Mn2S4Sn (No. 65), under biaxial strain of -2.4% in the (001) plane; DFT (PBEsol) (remark: doubtful); electronic density of states near the Fermi level (within about 0.2 eV): 0.137 states/eV per atom